PBE+D3(BJ) predicts that W3VSe6Te2 [P3m1, #156] has a N(E) within ~0.4 eV of E_F of 0.174 states/eV per atom, a spin polarisation of the electronic states near the Fermi level of -25.25 % and a maximum spin magnetic moment on a single atom of 0.844 μ_B.
SevenNet-0 (machine-learned potential) gives Na4AuCuP2 [C2/m] an atomic volume of 20.9 Å^3/atom.
PBEsol gives ordered In0.8Al0.2P [Imm2, #44] a direction-averaged hole mass m_h (harmonic mean) of 0.165 m_0.
PBEsol gives ordered Ga0.5Al0.5 [R-3m, #166] (biaxial ε_∥ = -2%, (0001) plane) (remark: doubtful: the k-mesh, or the interpolation on it, may be too coarse) a lowest optical-branch frequency at the BZ center (negative for an imaginary mode) of 68.61 cm^-1.
PBEsol gives B4AsN3 [P-43m, #215] a direction-averaged hole mass m_h (harmonic mean) of 0.378 m_0.
PBEsol predicts that AuS [Fm-3m, #225] has a mass per unit volume of 10.98 g/cm³, an average nearest-neighbor distance of 2.587 Å, a lattice parameter a of 5.175 Å and a shortest distance between gold and a neighbouring atom of 2.587 Å.
r²SCAN gives ordered Sn0.1Si0.9 [R3m, #160] (remark: doubtful: it includes the strain energy of another functional's geometry) a formation energy of 0.08 eV/atom.
PBEsol gives WN [P63mc] (+4.5% biaxial strain in the (0001) plane) a lattice parameter a of 3.016 Å, a c-axis lattice parameter of 6.190 Å, a mass per unit volume of 13.47 g/cm³, an average nearest-neighbor distance of 1.971 Å, a minimum distance from N to its nearest neighbors of 1.971 Å and a d_max from N to its first coordination shell of 2.073 Å. As measured, unstrained WN (phase not stated) has a density of 15940 kg/m³.